Computed values

Task: estimate the r²SCAN on r²SCAN+rVV10 geometries result for a surface W atom (bonded to 10 W, and to 3 O of the adsorbate; 0.1 Å below the adsorbate-free surface's top heavy atom) beside intact adsorbed RuO4 on bare W(110) (coverage 0.88 per nm²) (remark: partly dissociated, with a bond stretched by over 18%; at best metastable, as a reacted form is lower).
Answer: Bader charge of W (ground state) 0.71 e and Bader charge of W (with the core hole, counting its charge) 0.17 e